Within r2SCAN+rVV10, P63/mmc InGaO3(10-12) on Fm-3m YN(100) is found to have a work of separation of 1.80 J/m^2, a shortest distance across the interface of 2.13 angstrom and an interface dipole potential step ΔV of 2.66 eV.
the SnO2 (100)/Si2N2O (110) interface was studied in r2SCAN+rVV10, where its work of separation equals 2.02 J/m^2, its shortest distance across the interface equals 1.66 angstrom and its interface dipole potential step ΔV equals 0.50 eV.
the LaPb3 (100)/ScN (100) interface was studied in r2SCAN+rVV10 (remark: this method failed a lab check: work of separation), where its work of separation equals 0.92 J/m^2.
Within r2SCAN+rVV10, the Er (10-11)/Nb (110) interface is found to have a work of separation of 2.93 J/m^2, a shortest distance across the interface of 2.93 angstrom and a contact potential difference Φ(Er) − Φ(Nb) of -1.39 eV.
Immm CsO(010) on F-43m InP(111)B was studied in r2SCAN+rVV10, where its work of separation equals 0.74 J/m^2, its shortest distance across the interface equals 2.11 angstrom and its interface dipole potential step ΔV equals -1.65 eV.
the Sb (0001)/cubic LaAlO3 (110) interface was studied in r2SCAN+rVV10 (remark: this method failed a lab check: work of separation), where its work of separation equals 0.40 J/m^2.
the Sn (100)/AlGaAs2 (100) [zincblende (110)] interface was studied in r2SCAN+rVV10 (remark: this method failed a lab check: work of separation), where its work of separation equals 0.77 J/m^2.
Within r2SCAN+rVV10, the TaSi2 (10-11)/Hf3Te2 (001) interface is found to have a work of separation of 0.65 J/m^2, a shortest distance across the interface of 2.87 angstrom and a contact potential difference Φ(TaSi2) − Φ(Hf3Te2) of 0.55 eV.
R-3c LaAlO3(01-12) on Pm-3m SrTiO3(100), fit 3 was studied in r2SCAN+rVV10, where its work of separation equals 2.19 J/m^2, its minimum film–substrate interatomic distance equals 1.77 angstrom and its interfacial dipole shift equals -1.52 eV.
the TiN (100)/HfS3 (001) interface was studied in r2SCAN+rVV10 (remark: this method failed a lab check: work of separation), where its work of separation equals 1.05 J/m^2.
P42/mnm MgF2(110) on 4H SiC(10-10) was studied in r2SCAN+rVV10, where its work of separation equals 0.71 J/m^2, its shortest distance across the interface equals 1.72 angstrom and its interface dipole potential step ΔV equals -0.76 eV.
the GaP (110)/AlAs (110) interface was studied in r2SCAN+rVV10, where its work of separation equals 2.00 J/m^2, its shortest distance across the interface equals 2.37 angstrom and its interface dipole potential step ΔV equals 0.15 eV.
Within r2SCAN+rVV10, Pm-3m HoHg(111) on Pm-3m LaPd3(111) is found to have a work of separation of 2.30 J/m^2, a shortest distance across the interface of 2.68 angstrom and a contact potential difference Φ(HoHg) − Φ(LaPd3) of -0.93 eV.
Within r2SCAN+rVV10, the cubic TaN (100)/BaAu2O4 (101) interface (remark: this method failed a lab check: work of separation) is found to have a work of separation of 3.06 J/m^2.
Within r2SCAN+rVV10, R-3c InBO3(10-11) on P63/m Ca5P3O12F(10-11) is found to have a work of separation of 1.07 J/m^2, a shortest distance across the interface of 2.12 angstrom and an interface dipole potential step ΔV of 0.62 eV.
the Pt5Se4 (001)/SrTl (110) interface was studied in r2SCAN+rVV10, where its work of separation equals 1.66 J/m^2, its shortest distance across the interface equals 2.79 angstrom and its contact potential difference Φ(Pt5Se4) − Φ(SrTl) equals 2.19 eV.
Within r2SCAN+rVV10, the LiTa3O8 (010)/Li2ZrF6 (10-10) interface is found to have a work of separation of 1.39 J/m^2, a shortest distance across the interface of 1.92 angstrom and an interface dipole potential step ΔV of 1.44 eV.
Within r2SCAN+rVV10, the ZrSiO4 (100)/BaF2 (110) interface is found to have a work of separation of 1.01 J/m^2, a shortest distance across the interface of 2.07 angstrom and an interface dipole potential step ΔV of 2.28 eV.
the ZnSnF6 (01-12)/RbSmS2 (10-14) interface was studied in r2SCAN+rVV10, where its work of separation equals 0.30 J/m^2, its shortest distance across the interface equals 2.46 angstrom and its interface dipole potential step ΔV equals 0.82 eV.
Within r2SCAN+rVV10, Im-3m Cr(111) on I4/mmm Ba4As2O(001) (remark: this method failed a lab check: work of separation) is found to have a work of separation of 1.30 J/m^2.
Within r2SCAN+rVV10, the Nb5N6 (0001)/WSe2 (0001) interface (remark: this method failed a lab check: work of separation) is found to have a work of separation of 1.18 J/m^2.
Nb (110) deposited on Ta3N5 (110) (pseudobrookite structure) was studied in r2SCAN+rVV10 (remark: this method failed its lab check), where its work of separation equals 2.93 J/m^2, its work of adhesion (capped at twice the metal surface energy) equals 2.93 J/m^2 and its Young contact angle θY equals 80 degrees.
Within r2SCAN+rVV10, the KO (111)/Si2N2O (110) interface is found to have a work of separation of 1.56 J/m^2, a shortest distance across the interface of 1.68 angstrom and an interface dipole potential step ΔV of -3.65 eV.
the SnSe2 (0001)/RbNdS2 (10-14) interface was studied in r2SCAN+rVV10, where its work of separation equals 0.29 J/m^2, its shortest distance across the interface equals 3.41 angstrom and its interface dipole potential step ΔV equals 0.61 eV.
Ir (111) deposited on Sr-ended SrMoO3 (001) (cubic perovskite structure) was studied in r2SCAN+rVV10 (remark: this method failed its lab check), where its work of separation equals 1.78 J/m^2, its work of adhesion (capped at twice the metal surface energy) equals 1.78 J/m^2 and its Young contact angle θY equals 113 degrees.
I-42d ZnSnSb2(110) on Pnnm FeSe2(001) was studied in r2SCAN+rVV10, where its work of separation equals 0.95 J/m^2, its shortest distance across the interface equals 2.47 angstrom and its interface dipole potential step ΔV equals -0.34 eV.
Within r2SCAN+rVV10, the LaN (100)/InGaP2 (001) [zincblende (100)] interface is found to have a work of separation of 1.52 J/m^2 and a shortest distance across the interface of 2.35 angstrom.
the Sn (110)/MnTe (10-12) interface was studied in r2SCAN+rVV10 (remark: this method failed a lab check: work of separation), where its work of separation equals 0.75 J/m^2.
Within r2SCAN+rVV10, the CoGe2 (201)/Cu3Al (021) interface is found to have a work of separation of 2.42 J/m^2, a shortest distance across the interface of 2.32 angstrom and a contact potential difference Φ(CoGe2) − Φ(Cu3Al) of 0.04 eV.
I4/mmm SrO2(001) on P42/nmc ZrO2(001) was studied in r2SCAN+rVV10, where its work of separation equals 1.14 J/m^2, its shortest distance across the interface equals 2.37 angstrom and its interface dipole potential step ΔV equals -2.51 eV.
the TiSi2 (010) (Cmcm)/MgMoN2 (0001) interface was studied in r2SCAN+rVV10 (remark: this method failed a lab check: work of separation), where its work of separation equals 1.97 J/m^2.
Within r2SCAN+rVV10, I-42d ZnGeAs2(110) on F-43m AlAs(110) is found to have a work of separation of 1.77 J/m^2, a minimum film–substrate interatomic distance of 2.43 angstrom and an interfacial dipole shift of 0.12 eV.